RhCl(PF3)* dissociation to Rh(PF3)* + Cl* on the RhAl(110) surface exposing both Al and Rh by rev-vdW-DF2 (remark: the saddle has no imaginary mode on a rigid slab) => breaking Rh-Cl bond distance at the TS 4.33 Å, q_Bader(ads) at the TS -1.62 e, ZPE(TS) − ZPE(reactant state) -0.01 eV